* MgAs2O6 (P-31m): DFT (r2SCAN) m<sub>n</sub>* parallel to the (001) plane 0.36 m₀, electron mass parallel to the c-axis 0.51 m₀